crystal & space group & system & method & remark & result \\
\hline
Pb3S2Te & C2/c, #15 & - & DFT-LDA & doubtful & mean electron mass 0.13 m_e \\
ordered Cd0.4Zn0.6S0.6Se0.4 (11-20) & R3m, #160 & film thickness 8.0 Å & hybrid DFT (HSE06) & - & ionization energy 6.48 eV \\